DFT results

Calculations on a Rh-on-Ni substitution in wolframite-type nickel molybdate (1 in every 4 substituted) with GAM (remark: not the ground state) yield a total spin moment ms of the cell of 5 μ_B and a largest atomic spin magnetic moment of 1.414 μ_B.